DFT results

- gas-phase reaction Ru(tmm)(CO)2 + SiH3NHSiH3 → RuH(N(SiH3)2)(tmm)(CO)2, second reactant: a molecular model of an imide bridge; surface modeled: silicon nitride; tmm: trimethylenemethane: r²SCAN-D4//ωB97X-D3(BJ) (remark: not checked against measurements; the saddle lies below the product) enthalpy barrier at 298 K with respect to the free reactants on the singlet potential energy surface 53.0 kJ mol⁻¹
- the gas-phase protolysis BCl3 + NH3 → BCl2NH2 + HCl: PBE0-D3(BJ)//ωB97X-D3(BJ) (remark: the same calculation in ωB97M-V missed its lab check on activation energies) enthalpy barrier at 298 K with respect to the free reactants on the singlet potential energy surface 4.8 kJ mol⁻¹
- the gas-phase reaction AlH3(NEtMe2) + NH3 → AlH2(NH2)(NEtMe2) + H2: ωB97M(2)//PBE0-D3(BJ) (remark: not checked against measurements; the barrier from the reactants' complex may be much higher) Δ‡H (one step, 298 K, from separated reactants) 79.3 kJ mol⁻¹
- gas-phase reaction Hf(CH3)2Cp2 + SiF(OSiH3)3 → Hf(CH3)Cp2F + Si(CH3)(OSiH3)3, second reactant: a molecular model of a fluoride; surface modeled: silica: PBE0-D3(BJ)//ωB97X-D3(BJ) (remark: not checked against measurements) enthalpy barrier at 298 K with respect to the free reactants on the singlet potential energy surface 79.8 kJ mol⁻¹
- the gas-phase protolysis NbF5 + (CH3)2NNH2 → Nb(CH3N(CH3)NH)F4 + HF: r²SCAN-D4//ωB97X-D3(BJ) (remark: the same calculation in ωB97M-V missed its lab check on activation energies; the saddle lies below the separated products) enthalpy barrier at 298 K with respect to the free reactants on the singlet potential energy surface -14.0 kJ mol⁻¹
- gas-phase reaction HN(CH3)2 + cyclo[OSiH2OSiH2OSiH2OSiH2] → CH3N(CH3)SiH2OSiH2OSiH2OSiH2OH, second reactant: a molecular model of a siloxane ring of four Si; surface modeled: silica: PBE0-D3(BJ)//ωB97X-D3(BJ) (remark: not checked against measurements) enthalpy barrier at 298 K with respect to the free reactants on the singlet potential energy surface 77.2 kJ mol⁻¹
- gas-phase oxidative addition Ru(C2H5)Cp(CO) + CH3OH → RuH(C2H5)(CH3O)Cp(CO): PBE0-D3(BJ)//ωB97X-D3(BJ) (remark: the same calculation in ωB97M-V missed its lab check on activation energies) enthalpy barrier at 298 K with respect to the free reactants on the singlet potential energy surface 89.1 kJ mol⁻¹
- gas-phase formation of SiH$_{3}$SiCl$_{3}$ and HCl from SiCl$_{4}$ and SiH$_{4}$ by silylation: ωB97M-V//ωB97X-D3(BJ) (remark: not checked against measurements) enthalpy barrier at 298 K with respect to the free reactants on the singlet potential energy surface 272.6 kJ mol⁻¹
- gas-phase reaction TiCp2Me2 + SiH4 → TiCp2HMe + SiH3Me: CCSD(T)//PBE0-D3(BJ) (remark: not checked against measurements) Δ‡H (one step, 298 K, from separated reactants) 109.8 kJ mol⁻¹
- gas-phase reaction S(NEt2)2 → S(NHEt)(NEt2) + C2H4: CCSD(T)//PBE0-D3(BJ) (remark: not checked against measurements) enthalpy of activation, ΔH‡, at T = 298 K for one step 276.4 kJ mol⁻¹
- gas-phase reaction SeH(NiPr2) → SeH(NHiPr) + propene: ωB97M-V//PBE0-D3(BJ) (remark: not checked against measurements) enthalpy of activation, ΔH‡, at T = 298 K for one step 273.4 kJ mol⁻¹, Δ‡G (one step, 298 K, 1 bar) 273 kJ mol⁻¹, Δ‡G (one step, 500 K, 1 bar) 272 kJ mol⁻¹, Δ‡G (one step, 700 K, 1 bar) 271 kJ mol⁻¹
- the gas-phase silylation ZnCl2 + SiHCl3 → Zn(SiCl3)Cl + HCl: PW6B95-D3(BJ)//ωB97X-D3(BJ) (remark: not checked against measurements) enthalpy barrier at 298 K with respect to the free reactants on the singlet potential energy surface 175.4 kJ mol⁻¹
- gas-phase reaction WCl5 + HOSiH2OSiH2OH → W(OSiH2OSiH2OH)Cl4 + HCl, path: proton relay through the neighboring OH; second reactant: a molecular model of a pair of neighbouring silanols; surface modeled: silica: PW6B95-D3(BJ)//ωB97X-D3(BJ) (remark: not checked against measurements; the direct proton transfer may be lower; strong spin-orbit coupling is left out) enthalpic barrier at 298 K from infinitely separated reactants along the doublet reaction path -39.3 kJ mol⁻¹
- gas-phase reaction SiH2I2 + NH3 → SiH2I(NH2) + HI: PBE0-D3(BJ) (remark: not checked against measurements; the saddle lies below the separated products; the barrier from the reactants' complex may be much higher) Δ‡H (one step, 298 K, from separated reactants) 6.8 kJ mol⁻¹, ΔS$_{act}$ at 298 K, 1 bar (one step, reactants at infinite separation) -142 J/(mol K)
- gas-phase reaction TaEtCl4 → TaHCl4 + C2H4: ωB97M(2)//PBE0-D3(BJ) (remark: not checked against measurements; the saddle lies below the separated products) enthalpy of activation, ΔH‡, at T = 298 K for one step 102.2 kJ mol⁻¹
- gas-phase reaction SeH(OiPr) → Se + iPrOH: r²SCAN-D4//PBE0-D3(BJ) (remark: not checked against measurements; the products need a change of spin) enthalpy of activation, ΔH‡, at T = 298 K for one step 152.9 kJ mol⁻¹
- gas-phase reaction Y(EtCp)3 + NH3 → Y(EtCp)2(NH2) + EtCpH: PBE0-D3(BJ) (remark: not checked against measurements; the saddle lies below the separated products; the barrier from the reactants' complex may be much higher) Δ‡H (one step, 298 K, from separated reactants) 47.5 kJ mol⁻¹, ΔS$_{act}$ at 298 K, 1 bar (one step, reactants at infinite separation) -158 J/(mol K)
- the gas-phase reaction HfI4 + NH3 → HfI3(NH2) + HI: PBE0-D3(BJ) (remark: not checked against measurements; the saddle lies below the separated products; the barrier from the reactants' complex may be much higher) Δ‡H (one step, 298 K, from separated reactants) 58.8 kJ mol⁻¹, ΔS$_{act}$ at 298 K, 1 bar (one step, reactants at infinite separation) -127 J/(mol K)
- gas-phase insertion SiH(N(CH3)2)3 + SiH2 → CH3N(CH3)Si(N(CH3)2)(SiH3)N(CH3)CH3: PBE0-D3(BJ)//ωB97X-D3(BJ) (remark: the same calculation in ωB97M-V missed its lab check on activation energies) enthalpy barrier at 298 K with respect to the free reactants on the singlet potential energy surface -93.8 kJ mol⁻¹
- gas-phase reaction Hf(MeCp)2(CH3)2 + B(OH)(OSiH3)2 → Hf(OB(OSiH3)2)(MeCp)2(CH3) + CH4, second reactant: a molecular model of boron's hydroxyl; surface modeled: silica: PW6B95-D3(BJ)//ωB97X-D3(BJ) (remark: not checked against measurements) enthalpy barrier at 298 K with respect to the free reactants on the singlet potential energy surface 11.5 kJ mol⁻¹
- the gas-phase protolysis Pt(MeCp)(CH3)3 + N2H4 → Pt(NH2NH)(CH3)3 + MeCpH, MeCpH: 1-methylcyclopentadiene: PBE0-D3(BJ)//ωB97X-D3(BJ) (remark: the same calculation in ωB97M-V missed its lab check on activation energies; the saddle lies below the separated products) enthalpy barrier at 298 K with respect to the free reactants on the singlet potential energy surface 92.6 kJ mol⁻¹
- gas-phase reaction InCl2(NHiPr) → InHCl2 + HN=CMe2: PBE0-D3(BJ) (remark: not checked against measurements) enthalpy of activation, ΔH‡, at T = 298 K for one step 130.1 kJ mol⁻¹, molar entropy of activation for one step at 298 K and 1 bar -12 J/(mol K)
- the gas-phase reaction MoCp(allyl)(CO)2 + NH3 → MoCp(NH2)(CO)2 + propene: ωB97M-V//PBE0-D3(BJ) (remark: not checked against measurements; the barrier from the reactants' complex may be much higher) Δ‡H (one step, 298 K, from separated reactants) 128.2 kJ mol⁻¹, Gibbs free energy of activation at 298 K and 1 bar (one step, relative to separated reactants) 172 kJ mol⁻¹, Gibbs free energy of activation at 500 K and 1 bar (one step, relative to separated reactants) 202 kJ mol⁻¹, Gibbs free energy of activation at 700 K and 1 bar (one step, relative to separated reactants) 233 kJ mol⁻¹
- the gas-phase reaction Al(iPr)Cl2 → AlHCl2 + propene: ωB97M(2)//PBE0-D3(BJ) (remark: the same calculation in ωB97M-V missed its lab check) enthalpy of activation, ΔH‡, at T = 298 K for one step 154.3 kJ mol⁻¹
- gas-phase reaction HfCl3(NEt2) → HfCl3(NHEt) + C2H4: CCSD(T)//PBE0-D3(BJ) (remark: not checked against measurements) enthalpy of activation, ΔH‡, at T = 298 K for one step 326.3 kJ mol⁻¹
- gas-phase oxidative addition Rh(C2H4)Cp + H2O → RhH(C2H4)Cp(OH): CCSD(T)//ωB97X-D3(BJ) (remark: the same calculation in ωB97M-V missed its lab check on activation energies; its basis overbinds saddles with such heavy atoms, so the barrier is probably too low) enthalpy barrier at 298 K with respect to the free reactants on the singlet potential energy surface 24.6 kJ mol⁻¹
- gas-phase reaction ZrCp2Cl2 + H2O → ZrCp2Cl(OH) + HCl: ωB97M-V//PBE0-D3(BJ) (remark: not checked against measurements; the saddle lies below the separated products; the barrier from the reactants' complex may be much higher) Δ‡H (one step, 298 K, from separated reactants) 23.0 kJ mol⁻¹, Gibbs free energy of activation at 298 K and 1 bar (one step, relative to separated reactants) 70 kJ mol⁻¹, Gibbs free energy of activation at 500 K and 1 bar (one step, relative to separated reactants) 102 kJ mol⁻¹, Gibbs free energy of activation at 700 K and 1 bar (one step, relative to separated reactants) 135 kJ mol⁻¹
- gas-phase reaction Si(CH3)2(N(CH3)2)2 + C6H5OH → Si(CH3)2(OC6H5)(N(CH3)2) + HN(CH3)2, second reactant: a molecular model of a phenolic hydroxyl; surface modeled: an oxidised carbon mask, or a resist: PW6B95-D3(BJ)//ωB97X-D3(BJ) (remark: not checked against measurements; part of the path wasn't followed, so the barrier may be higher) enthalpy barrier at 298 K with respect to the free reactants on the singlet potential energy surface 45.3 kJ mol⁻¹
- gas-phase reaction InMe2(NiPr2) → InHMe2 + iPrN=CMe2: ωB97M(2)//PBE0-D3(BJ) (remark: not checked against measurements) enthalpy of activation, ΔH‡, at T = 298 K for one step 121.1 kJ mol⁻¹
- gas-phase reaction HfCpCl3 + cyclo[NHSiH2NHSiH2] → Hf(NHSiH2NHSiH2(cyclo[CHCHCHCHCH]))Cl3, second reactant: a molecular model of a silazane ring of two Si; surface modeled: silicon nitride: r²SCAN-D4//ωB97X-D3(BJ) (remark: not checked against measurements; another of the model's groups binds in the highest saddle, which may lie too low; a structure keeps a stray imaginary mode) enthalpy barrier at 298 K with respect to the free reactants on the singlet potential energy surface 68.6 kJ mol⁻¹
- the gas-phase abstraction Ni(tmeda)Cl2 + SiH3 → Ni(tmeda)Cl + SiH3Cl, tmeda: tetramethylethylenediamine: ωB97M-V//ωB97X-D3(BJ) (ωB97X-V for some structures) (remark: this method missed its lab check on activation energies) enthalpic barrier at 298 K from infinitely separated reactants along the doublet reaction path -107.5 kJ mol⁻¹
- the gas-phase reaction Ru(hfac)3 + H2O → Ru(OH)(hfac)2 + Hhfac, hfac: hexafluoroacetylacetonato: PBE0-D3(BJ) (remark: not checked against measurements; the saddle lies below the separated products; a lower saddle may have been missed; the barrier from the reactants' complex may be much higher) Δ‡H (one step, 298 K, from separated reactants) 108.1 kJ mol⁻¹, ΔS$_{act}$ at 298 K, 1 bar (one step, reactants at infinite separation) -139 J/(mol K)